{"formula": "Si0.5Ge0.5(100), with OH on each dimer's Si and H on its Ge, on alternate sides of the row", "case": "etch step (*Ge)2(*GeH)Si(OH) + HF(g) + H2O(g) → (*Ge)(*GeH)SiF(OH) + *GeH + H2O(g) (HF breaking the Si-Ge back bond, with H2O as the proton's relay), at the Si that starts bonded to O at 1.66, Ge at 2.39, Ge at 2.39 and Ge at 2.46 Å, whose 2.39 Å bond breaks, 1.22 nm² cell", "xc": "HSE06-D3(BJ)//r2SCAN+rVV10 with a ωB97M-V cluster correction", "remark": "r2SCAN+rVV10 missed its lab check on barriers; a lower path may exist; one random arrangement of the alloy", "activation barrier (from the adsorbed state) [eV]": 1.86, "transition-state energy (relative to the separated reactants) [eV]": 0.72, "reverse barrier (from the adsorbed products) [eV]": 1.96}
{"formula": "β-Si3N4(0001) with 6.0 × 10¹⁴ Si-H and 6.0 × 10¹⁴ NH cm⁻²", "case": "etch step (*N)2(*NH)SiH + HF(g) → (*N)2SiHF···*NH2 (HF adding across the Si-N back bond (to *NH)), 1.50 nm² cell", "xc": "HSE06-D3(BJ)//r2SCAN+rVV10 with a CCSD(T) cluster correction", "remark": "r2SCAN+rVV10 missed its lab check on barriers", "activation barrier (from the adsorbed state) [eV]": 1.27, "transition-state energy (relative to the separated reactants) [eV]": 0.83, "reverse barrier [eV]": 0.72}